According to GGA-PBEsol, the 4-formula-unit SrTiO3 perovskite supercell with 1 La substituted for Sr and 1 Al for Ti ((110) film, biaxial strain ε = 0%, minimum-energy configuration among those sampled, P1) (remark: not checked against measurements; for one orientation of the dopants) has a strain energy relative to the stress-free cell of 1.9 meV per formula unit and a mean in-plane stress (positive if tensile) of -0.7 GPa.
At the PBE0-D3(BJ)//ωB97X-D3(BJ) level, gaseous Si(iPr)4 (name: tetraisopropylsilane) (remark: not checked against measurements) shows a vertical ionization energy of 8.70 eV and an adiabatic ionization energy of 7.96 eV.
At the PBE0-D3(BJ)//ωB97X-D3(BJ) level, the exchange reaction TiBr4(g) + SiH(CH3)3(g) → TiHBr3(g) + SiBr(CH3)3(g) (remark: not checked against measurements) shows an activation enthalpy at 298 K (from separated reactants, singlet path) of 79.4 kJ/mol.
According to RPBE//rev-vdW-DF2, *Mo(NH)(CO) → *Mo(NH) + *CO on β-Mo2N(001) (Mo/N-terminated) (remark: this method puts whole depositions too far uphill; the program warned about an electronic state) has a reaction energy (each species adsorbed separately) of 0.35 eV.
At the r²SCAN on HSE06 geometries level, the Vac(O)–Vac(Hf) complex in ordered Hf0.5Zr0.5O2 (space group #7) (polar orthorhombic phase, Hf and Zr in alternate (001) planes, charge -3, spin 1/2, on the O site with 2 Hf and 1 Zr at a mean 2.11 Å, about C1 symmetry, nucleus: Zr with 6 O at 2.02 to 2.28 Å, with the most spin) (remark: hardly checked against measurements for such a metal; much of the isotropic part may be the PAW potential's error; the isotropic part is numerically unsure by about 3 MHz; the orbital term is left out, and may be large; the isotropic part lacks core polarization; in a test radical the isotropic part was over 25% off the all-electron value) shows an isotropic ⁹¹Zr hyperfine coupling a of -115 MHz.
At the HSE06 on r²SCAN geometries level, an O atom (bonded to 2 Ga and 1 Zn; to 1 In, 2 Ga and 2 Zn without the defect; 2.70 Å from the defect) at an O vacancy (charge +2; the missing O was bonded to 2 In and 1 Ga; nearest metals Ga at 2.4 Å, In at 2.5 Å, In at 2.5 Å, Ga at 3.0 Å and Zn at 3.1 Å) in amorphous form of InGaZnO4 (remark: such values missed their lab check; a learned potential made the glass) shows a quadrupole coupling C_Q of ¹⁷O of -3.42 MHz.
According to PBEsol ΔSCF on r²SCAN geometries, N on O's site next to a vacancy of O in rutile SnO2 (space group P42/mnm) (charge +1, atom: Sn with 1 N at 1.99 Å and 4 O at 1.99 to 2.07 Å, 2.0 Å from the defect) (remark: such values missed their lab check, which had only other elements) has a core-level Sn 3d binding-energy shift (relative to the perfect crystal) of 0.32 eV.
At the r²SCAN level, an O atom (bonded to 1 Ga and 3 Zn; 3.95 Å from the defect) at interstitial H (charge +1; as a hydroxyl; nearest metals Zn at 2.5 Å, Zn at 2.7 Å, In at 2.7 Å, Zn at 2.7 Å and Ga at 2.8 Å) in In-Ga-Zn oxide (amorphous, 1:3:6 metal atomic ratio) (remark: such values missed their lab check; a learned potential made the glass; includes a lasting rearrangement of the glass) shows a quadrupole coupling C_Q of ¹⁷O of -3.45 MHz and a field-gradient asymmetry η of 0.51.
According to r²SCAN+rVV10, AsMe3 adsorbed on α-cristobalite SiO2(101) with 4.9 single silanols per nm² (coverage 0.61 per nm², intact) (remark: this method missed its lab check) has an adsorption energy (negative if bound) of -0.57 eV.
At the r²SCAN+rVV10 with PBEsol's Born charges and ε∞ level, rutile-structured TiO2 ((111) film at +2% biaxial strain, space group C2, the ideal rutile cell's axes a ≤ b, single domain at 0 K and fixed strain) (remark: this method missed its lab check; functionals give different space groups; undoped rutile TiO2 comes out much too soft) shows a permittivity between fields of ±1 MV/cm (normal to the film) of 237, a polarization induced by 1 MV/cm (normal to the film) of 20.92 μC/cm² and an energy density stored at 1 MV/cm (normal to the film) of 10.39 J/cm³.
According to rev-vdW-DF2, adsorbed AlBrI3 on the Al-terminated γ-TiAl(110) surface has a net Bader charge on the adsorbate of -1.96 e, a work function change on adsorption (one adsorbate per 1.37 nm²) of 0.03 eV and a highest harmonic wavenumber of the adsorbate of 322 cm-1.
According to HISS, Mo on Ga's site in wurtzite GaN (space group P63mc) (net spin 0 μB at charge +3 and 1 μB at charge +2) (remark: this method missed its lab check) has a transition level above valence band (+3/+2) of 0.97 eV and a transition level below conduction band (+3/+2) of 3.09 eV.
At the r²SCAN+rVV10 level, the reaction MoO2Cl2 → MoOCl2* + O* at a full inhibitor layer of acetic acid (bound by AcOH → C2H3O2* + ½ H2; 7.6 per nm²) on Ru(0001) (clean surface) (lateral cell area: 1.57 nm²) (remark: not checked against measurements; the adsorbed precursor is ionized, so this holds only at about one per cell; the inhibitors move aside, over an unknown barrier) shows an activation barrier (from the adsorbed state) of 2.26 eV.
According to GGA-PBEsol, Al-substituted rutile TiO2 (16-f.u. supercell, 2 Al_Ti, 1 oxygen vacancy) (lowest-energy arrangement considered, (101) film with in-plane lattice parameters fixed to those of RuO2, SG P1, axes as in ideal rutile) (remark: not checked against measurements; the rutile cell can't hold a distortion that may lower it; for one orientation of the dopants; undoped rutile TiO2 comes out much too soft; includes local shifts around the defects) has a mean polar displacement of Ti along a of 0.034 Å, a mean polar displacement of Ti along b of 0.032 Å and a mean polar displacement of Ti along c of 0.015 Å.
At the r²SCAN-D4//PBE0-D3(BJ) level, the gas-phase reaction AlH2(nPr) → AlH2 + nPr (remark: not checked against measurements) shows a bond dissociation enthalpy at 298 K of 294.3 kJ/mol.
At the RPBE-D3//r²SCAN+rVV10 level, H2O adsorbed on GaAs(100)-(2×2), ending in As-S pairs (adsorbed as the whole molecule, 0.78 per square nanometre) (remark: not checked against measurements) shows an adsorption energy (negative if bound) of -0.36 eV.
At the r²SCAN-D4//ωB97X-D3(BJ) level, the formation of TaCl4 and CH3Cl from TaCl5 and CH3 via gas-phase abstraction (remark: the same calculation in ωB97M-V missed its lab check on activation energies; the saddle lies below the separated products; strong spin-orbit coupling is left out) shows an activation enthalpy at 298 K (from separated reactants, doublet path) of 25.3 kJ/mol.
According to r²SCAN, C40 VSi2 (remark: not checked against measurements) has a Fermi surface area summed over both spins of 17.4 Å⁻², a mean Fermi velocity of 2.87 ×10⁵ m/s and a density of states at the Fermi level of 0.646 states/(eV atom).
According to r²SCAN, a Zn atom (bonded to 4 O; 3.66 Å from the defect) at an O vacancy holding one H (charge +1; as H on metal; the missing O was bonded to 1 In and 2 Zn; nearest metals Zn at 1.9 Å, In at 2.0 Å, Zn at 2.0 Å, In at 3.2 Å and Zn at 3.3 Å) in amorphous indium zinc oxide with an atomic In:Zn ratio of 1:2 (remark: such values missed their lab check; a learned potential made the glass) has a quadrupole coupling C_Q of ⁶⁷Zn of 30.8 MHz and a field-gradient asymmetry η of 0.74.
At the HSE06+rVV10 on r²SCAN+rVV10 geometries level, single Sr atom on freestanding 1H-MoS2 monolayer with an S divacancy formed by removing the top and bottom S atoms of one column (initial adsorption site, periodic layer of 79 atoms per supercell) shows a highest filled level relative to the vacuum (on the atom's side) of -4.81 eV and a lowest empty level relative to the vacuum (on the atom's side) of -3.58 eV.
According to GGA-PBEsol, the band of the Si-N stretch of NH2 bonded to Hf and Si (mixed with the motion of the slab's own bonds; 4 modes per cell) at the reacting site before the step N-HfCl3* + NH3 → N-HfCl2(NH2)* + HCl (earlier: HfCl4 binds at N-H and loses Cl as HCl) on (0001)-oriented β-Si3N4 with 6.0 NH2 and 6.0 NH surface species per nm² (lateral cell size 1.5 nm²) (remark: not checked against measurements) has an infrared intensity (per cell, field normal to the surface) of 120 km/mol.
At the r²SCAN+rVV10 level, a free-standing (001) slab of monoclinic (P21/c) ZrO2 with 2 cation layers (clean slab) (remark: not checked against measurements; it may have no barrier to the lower form; only metastable) shows a mean cation Bader charge in cation layer 1 (counted from the surface, mean of both faces) of 2.58 e.
At the a mean-field microkinetic model on rev-vdW-DF2 (worse than guessing on published processes) level, thermal ALD of Mo on Mo(321) using Cp2MoH2 followed by H2O (doses: 10 Pa for 2 s then 100 Pa for 10 s, with 5 s purges) (remark: this model missed its lab check; every site acts as a step edge in the model; the precursor already loosens a ligand as it lands; the model has no sink for the precursor's carbon, so any that stays limits growth; saturation is unsure, as dense layers rebuild the surface; self-limited growth) shows a net Mo growth per cycle (400 °C) of 1.7 atoms/nm².
At the ωB97M-V//ωB97X-D3(BJ) level, the gas-phase dissociation Nb(NtBu)Cl → Nb(NtBu) + Cl (remark: not checked against measurements) shows a bond dissociation energy at 0 K of 4.79 eV.